Computed values

crystal	space group	method	remark	longitudinal speed of sound in a polycrystal [km/s]	transverse speed of sound in a polycrystal [km/s]	elastic Debye temperature [K]
CoIrNi2Si6W2	Fmm2, #42	DFT-PBEsol	-	5.554	2.726	375.8
Br5IInRb2Sc	P1, #1	DFT-PBEsol	-	2.401	1.119	113.2
Ti3Rh	Pm-3n	PET-OMAD-S (machine-learned potential)	doubtful: the cell is unstable against strain in DFT	5.308	2.331	316.2
HfTa3Ti6Ir2	R3m	DFT-PBEsol	-	4.887	2.524	330.2
Bi3Rh4SbZr4	P-43m, #215	DFT-PBEsol	-	4.701	2.449	294.9
Ba3Bi2Ca3H3Sb	R32, #155	DFT (LDA)	-	3.379	1.811	200.5
MnSb2	Pnnm, #58	DFT-PBEsol	-	4.900	2.924	354.5
CaLaIr2	Fm-3m	SevenNet-0 (machine-learned potential)	doubtful: the cell is unstable against strain in DFT	3.313	1.273	154.1
Al2AsIn2NP2	Pm, #6	GFN1-xTB (tight binding)	-	4.870	2.409	291.1
AsBi2H3Sr3Zn3	R3, #146	DFT-PBEsol	-	3.729	2.233	269.1
AlGaSb2	Pmm2, #25	DFT-PBEsol	-	4.364	2.485	268.1
Ag2AuCs4CuTe4	Imm2, #44	DFT (r2SCAN)	-	2.896	1.640	163.6